{"compound": "alpha-calcium pentafluoroaluminate", "method": "DFT-r2SCAN", "average Bader volume of Ca [Å3]": 11.5, "average Bader volume of Al [Å3]": 3.0, "average Bader volume of F [Å3]": 15.3}
{"compound": "EuCuAs", "space_group": "P63/mmc, no. 194", "method": "DFT-r2SCAN", "average Bader volume of Eu [Å3]": 19.8, "average Bader volume of Cu [Å3]": 16.8, "average Bader volume of As [Å3]": 26.5}
{"compound": "CaCuGa5", "space_group": "P4/mmm, no. 123", "method": "DFT-r2SCAN", "average Bader volume of Ca [Å3]": 12.5, "average Bader volume of Cu [Å3]": 14.7, "average Bader volume of Ga [Å3]": 19.8}
{"compound": "Au8InGa2", "space_group": "C2/m", "method": "DFT-r2SCAN", "average Bader volume of Au [Å3]": 19.7, "average Bader volume of In [Å3]": 17.1, "average Bader volume of Ga [Å3]": 12.2}
{"compound": "LiScVCl6", "space_group": "P-31c", "method": "r2SCAN+U", "average Bader volume of Li [Å3]": 4.0, "average Bader volume of Sc [Å3]": 9.6, "average Bader volume of V [Å3]": 11.3, "average Bader volume of Cl [Å3]": 29.1}
{"compound": "BaIr2Al2", "space_group": "P4/nmm", "method": "DFT-r2SCAN", "average Bader volume of Ba [Å3]": 23.1, "average Bader volume of Ir [Å3]": 31.3, "average Bader volume of Al [Å3]": 7.4}
{"compound": "Ba2Ir3InSn4", "space_group": "P-4m2, no. 115", "method": "DFT-r2SCAN", "average Bader volume of Ba [Å3]": 25.4, "average Bader volume of Ir [Å3]": 27.7, "average Bader volume of In [Å3]": 22.7, "average Bader volume of Sn [Å3]": 22.4}
{"compound": "MgCu9Sb2", "space_group": "R-3m, no. 166", "method": "DFT-r2SCAN", "average Bader volume of Mg [Å3]": 6.4, "average Bader volume of Cu [Å3]": 13.7, "average Bader volume of Sb [Å3]": 23.0}
{"compound": "RuRhPt", "space_group": "I4mm", "method": "DFT-r2SCAN", "average Bader volume of Ru [Å3]": 13.0, "average Bader volume of Rh [Å3]": 13.6, "average Bader volume of Pt [Å3]": 15.8}
{"compound": "KTl2PuCl6", "space_group": "P21/c, no. 14", "method": "r2SCAN+U", "average Bader volume of K [Å3]": 21.5, "average Bader volume of Tl [Å3]": 33.4, "average Bader volume of Pu [Å3]": 20.4, "average Bader volume of Cl [Å3]": 35.3}
{"compound": "NaPu2F7", "space_group": "R-3m", "method": "r2SCAN+U", "average Bader volume of Na [Å3]": 9.0, "average Bader volume of Pu [Å3]": 17.9, "average Bader volume of F [Å3]": 15.8}
{"compound": "YbCu2", "space_group": "P63/mmc, no. 194", "method": "DFT-r2SCAN", "average Bader volume of Yb [Å3]": 15.9, "average Bader volume of Cu [Å3]": 16.4}